DFT (r2SCAN) predicts that Ni₆Pt₅Ga (Immm) has a magnetic moment of 0.5 μB/atom. DFT (r2SCAN) predicts that AgCrTiS₄ (Cm) has a magnetic moment of 0.0 μB/atom.